Calculated properties

PbAl2S4 [I422] / vdW-DF2 / atomic volume: 25.4 Å^3/atom
Ta3O8 [Pmma, no. 51], +0.75% axial strain in the [010] direction / r2SCAN / longest O–X distance (X = first-shell neighbor): 2.119 angstrom / mean transverse strain ε_trans: -0.083 %
Sc2S3 [Fddd, no. 70] / PBE0 / lowest photon energy hν with α ≥ 10 μm⁻¹: 3.742 eV / optical reflectivity at a wavelength of 589 nm: 20.40 % / index of refraction n for 589 nm light: 2.647 / imaginary part of the refractive index at 589 nm: 0.000 / index of refraction n for 193 nm light: 2.321 / imaginary part of the refractive index at 193 nm: 1.652
MgLi2SiSe4 [I-42m, no. 121] / r2SCAN / atomic volume: 23.3 Å^3/atom
NbPtS2Se2 [Pm, no. 6] / rev-vdW-DF2 / mean distance between the niobium site and the 6 closest atoms: 2.547 angstrom
Eu2AgAuAs2 [P-6m2, no. 187], +3% axial strain in the [1-100] direction / N12 / theoretical band-gap energy: 0.00 eV
Fe7Co2 [P-3m1], +1% biaxial strain in the (0001) plane / r2SCAN / total magnetic moment per atom: 2.44 Bohr magnetons per atom
AlTaNi2 [P4/mmm, no. 123] / SevenNet-l3i5 (machine-learned potential) (remark: without LO-TO splitting) / ω_max(Γ): 253 cm⁻¹
CsCaP [P4/nmm, no. 129] / LDA (VWN) / electron band mass: 0.33 m_0
TiSnPtS6 [P3m1, no. 156], +0.8% biaxial strain parallel to (0001) / rev-vdW-DF2 / atomic volume: 20.6 Å^3/atom
CsRbNaYCl6 [F-43m, no. 216], -2.4% biaxial strain parallel to (001) / LDA (remark: doubtful) / directionally averaged hole effective mass (harmonic mean): 1.543 m_0
Sn3Si2GeN8 [Cm, no. 8], under 2.5 GPa / r2SCAN / atomic volume: 10.9 Å^3/atom
WTeO6 [P3, no. 143] / MACE-MPA-0 (machine-learned potential) / transverse elastic wave velocity in the polycrystal: 3.675 km/s / Debye temperature from elastic constants: 511.0 K
B3 BeS, -0.75% biaxial strain parallel to (111) / r2SCAN / directionally averaged hole effective mass (harmonic mean): 0.473 m_0 / total energy per atom referenced to zero strain: 1.298 meV/atom / mean in-plane normal stress in the tension-positive convention: -1.828 GPa
Fe3Pt2 [I4/mmm, no. 139] / PBEsol / total magnetic moment per atom: 1.71 Bohr magnetons per atom
In4GaAs4Sb [R3m, no. 160] / PET-OMAD-S (machine-learned potential) (remark: without LO-TO splitting) / ω_max(Γ): 241 cm⁻¹
C3H7NO2Te [P212121] / HSE06+D3(BJ) (remark: doubtful) / directionally averaged hole effective mass (harmonic mean): 5.747 m_0
ZrSiC2 [P3m1, no. 156], -1.5% biaxial strain parallel to (0001) / r2SCAN / theoretical lowest direct band-gap energy E_dir: 0.418 eV
Rh2Pt4In7Sn [Pm], +0.8% uniaxial strain along [100] / r2SCAN+SOC / density of states N(E) averaged over approximately E_F ± 0.4 eV: 0.474 states/eV per atom
PbGe3Se2Te2 [Fmm2, no. 42], same cell size and shape as Sn3PbSe2Te2 / r2SCAN / electron band mass: 0.40 m_0
FePt6Ni [P4/mmm, no. 123], +4.5% biaxial strain parallel to (001) / EAM (force field) / atomic volume: 14.1 Å^3/atom
Cd2Mg2SSe3 [P3m1, no. 156] / PBEsol / directionally averaged hole effective mass (harmonic mean): 0.385 m_0 / VRH shear modulus G: 15.27 GPa / aggregate Young's modulus Y (VRH): 41.74 GPa / elastic constant C11: 74.12 GPa / elastic constant C12: 44.87 GPa
AlMn [P4/mmm, no. 123], +2.4% biaxial strain parallel to (001) / PBEsol (remark: not the ground state) / total magnetic moment per atom: 0.00 Bohr magnetons per atom
Ca2LaAg2In7 [R-3m, no. 166] / TPSS / density of states N(E) averaged over approximately E_F ± 0.4 eV: 0.442 states/eV per atom
MgCu2Ga [I-4m2] / PBEsol / density of states N(E) averaged over approximately E_F ± 0.2 eV: 0.308 states/eV per atom / mean magnitude of the group velocity on the Fermi surface: 8.659 10⁵ m/s
V2Ga3Si [Fdd2, no. 43] / r2SCAN-L (remark: doubtful: it includes the strain energy of another functional's geometry) / enthalpy of formation: -0.07 eV/atom
Cs2LiFeCl6 [Fm-3m] / DD-RSH-CAM (remark: not the ground state) / largest on-site spin moment: 4.383 μ_B
Rb2GeSe2O8 [R-3m, no. 166] / SevenNet-l3i5 (machine-learned potential) / bulk modulus B_0: 40 GPa
chalcopyrite AgGaS2 [I-42d] / SCAN / directionally averaged hole effective mass (harmonic mean): 0.502 m_0 / median optical transition energy E_med: 6.000 eV
TiCo4Pt [F-43m, no. 216], -1.5% (111) biaxial strain, out-of-plane dimension fixed / LDA / total magnetic moment per atom: 0.74 Bohr magnetons per atom
Ag2YAsO4 [P2/m, no. 10], same cell size and shape as Na2YAsO4 / LDA / density of states N(E) averaged over approximately E_F ± 0.2 eV: 0.043 states/eV per atom
Li2AgAsSeS3 [Cm, no. 8] / PBEsol+D3(BJ) / median optical transition energy E_med: 4.476 eV